| Crystal | Space group | Method | Result |
|---|---|---|---|
| Hf2VMo2 | R-3m | DFT-PBEsol | DOS within ~0.2 eV of EF 1.103 states/eV per atom |
| Rh2CdZn3 | Cmmm | DFT-PBEsol | DOS within ~0.2 eV of EF 0.319 states/eV per atom; isotropic shear modulus μ (Hill approximation) 59.05 GPa; VRH Young's modulus 156.9 GPa; ν (Hill average) 0.328; longitudinal wave velocity of the polycrystalline aggregate 4.800 km/s; transverse wave speed cT in a polycrystalline solid 2.427 km/s |